Simulation summary

crystal; space group; functional; result
Pr2Ga; Pnma; r2SCAN; "interband ε2 (0.5 eV) 48; interband ε2 (0.75 eV) 42; interband ε2 (1 eV) 44; interband ε2 (1.25 eV) 32; interband ε2 (1.5 eV) 28; interband ε2 (2 eV) 24"
β-Ag2Te; -; r2SCAN; "interband ε2 (3 eV) 16; interband ε2 (5 eV) 8.2"